Computed values

HSE06 predicts that Bi$_\text{Mg}$ in magnesium copper tin sulfide (MgCuSnS$_{4}$) (space group Imma, no. 74) (1 out of 4) has a density of states within about 0.4 eV of the Fermi level of 0.366 states/eV per atom.
r2SCAN+rVV10 predicts that neutral N$_\text{i}$ in MoCo$_{8}$ intermetallic (space group I4/mmm, no. 139) (27-atom simulation cell) has a density of states within about 0.4 eV of the Fermi level of 1.027 states/eV per atom, a spin polarisation near the Fermi level of -31.93 %, a net spin moment of the cell of 39.31 μB and a largest spin moment on one atom of 1.840 μB.
SevenNet-0+D3(BJ) (machine-learned potential) predicts that MgSnGe2O7 (space group C2) has a bulk modulus of 135 GPa.
HSE06 predicts that the (110) face of rubidium silver rhodium chloride (Rb$_{2}$AgRhCl$_{6}$) (space group Fm-3m, no. 225) (t$_{film}$ = 14.0 Å) has an ionization energy of 7.04 eV.
r2SCAN+rVV10 gives LaRuNiGa2 (space group P4/nmm) a density of states within about 0.2 eV of the Fermi level of 0.730 states/eV per atom.
PET-OMat-S (machine-learned potential) predicts that gallium aluminum telluride (GaAlTe$_{3}$) (space group Cc, no. 9) has a bulk modulus of 22 GPa.
PET-OMat-S+D3(BJ) (machine-learned potential) gives SrScAgTe2Se (space group Cmc21) a bulk modulus of 45 GPa.
HSE06 predicts that a (11-20)-oriented HgGa$_{4}$As$_{4}$S surface (space group R3m, no. 160) (t$_{film}$ = 6.0 Å) has an electron affinity of 4.40 eV.
rVV10 predicts that neutral Zr$_\text{Se}$ (site 2 of 4) in Zr$_{2}$TiS$_{2}$Se$_{4}$ (space group P3m1, no. 156) (36-atom simulation cell, with respect to the elemental phases) (remark: doubtful: a label or description may not fit the structure that was computed) has a formation energy of 2.19 eV.
r2SCAN+SOC predicts that the (110) face of lutetium ruthenium germanide (Lu$_{3}$Ru$_{2}$Ge$_{3}$) (space group Cmcm, no. 63) (t$_{film}$ = 7.8 Å) has a work function of 3.61 eV.
HSE06 gives a (11-20)-oriented ordered CaCuAs$_{0.5}$Sb$_{0.5}$ surface (space group P-6m2, no. 187) (t$_{film}$ = 4.3 Å) an electron affinity of 2.82 eV.
vdW-DF-C09 gives Cu4Zr2TeS5 (space group Cm) (remark: doubtful: it includes the strain energy of another functional's geometry) an energy of mixing from Cu2ZrTe3 and Cu2ZrS3 in the C2/m structure of 21.44 meV/atom.